Simulation summary

Task: estimate the DFT-PBEsol result for jagüéite (Cu2Pd3Se4).
Answer: shear modulus 30 GPa and Young's modulus 82 GPa